With transition-state theory on HSE06-D3(BJ)//r2SCAN+rVV10, we obtain for tetrakis(dimethylamido)hafnium adsorbed on a-HfO2 slab with 6.7 surface OH per nm² (1.19 nm² cell) (remark: not checked against measurements; includes a rearrangement of the surface; one patch of a glass that a learned potential made) a Arrhenius activation energy of molecular desorption (250 °C) of 2.00 eV, a log10 of the rate constant of molecular desorption in s⁻¹ (150 °C) of -0.3, a log10 of the rate constant of molecular desorption in s⁻¹ (250 °C) of 4.3, a log10 of the rate constant of molecular desorption in s⁻¹ (350 °C) of 7.4 and a log10 of the rate constant of molecular desorption in s⁻¹ (450 °C) of 9.6.

Calculations on MoO2Cl2 adsorbed on a full inhibitor layer of dichlorodimethylsilane (bound by SiMe2Cl2 + H* → SiC2H6Cl* + HCl; 2.6 per nm²), less one molecule per cell, on a-Si3N4 slab terminated by NH2 (4.3 nm⁻²) and NH (4.3 nm⁻²) (1.16 nm² cell) with transition-state theory on rev-vdW-DF2//r2SCAN+rVV10 (remark: not checked against measurements; one patch of a glass that a learned potential made; the slab has a lower form; with estimated vibrations) yield a Arrhenius activation energy of molecular desorption (400 °C) of 0.91 eV, a log10 of the rate constant of molecular desorption in s⁻¹ (250 °C) of 8.5, a log10 of the rate constant of molecular desorption in s⁻¹ (400 °C) of 10.4 and a log10 of the rate constant of molecular desorption in s⁻¹ (550 °C) of 11.7.